{"formula": "α-cristobalite SiO2(101) surface with 4.9 single silanols/nm²", "case": "etch step (*O)SiF3 + CH3F(g) → *OCH3 + SiF4(g) (CH3F breaking the last Si-O back bond; once the site has reacted with 2 HF), simulation box with 1.63 nm² in-plane area", "xc": "HSE06-D3(BJ)//r2SCAN+rVV10 with a CCSD(T) cluster correction", "remark": "r2SCAN+rVV10 missed its lab check on barriers; a higher saddle may lie on the way; the saddle covers only a later part of the step", "activation barrier (from the adsorbed state) [eV]": 2.85, "transition-state energy (relative to the separated reactants) [eV]": 2.51}
{"formula": "H-covered Si(111)", "case": "reaction Si2H6(g) + H* → SiH3* + SiH4(g) (exchange with a surface group; the molecule's Si atom gives one of its own H atoms to the leaving group, and takes the surface's) at a surface Si atom, 1.15 nm² cell", "xc": "ωB97M-V//r2SCAN+rVV10 with a CCSD(T) cluster correction", "remark": "not checked against measurements; a higher saddle may lie on the way", "activation barrier (from the adsorbed state) [eV]": 1.83, "transition-state energy (relative to the separated reactants) [eV]": 1.57, "reverse barrier (from the adsorbed products) [eV]": 2.11, "overall barrier (largest rise from any state to a later one, desorption included) [eV]": 1.83}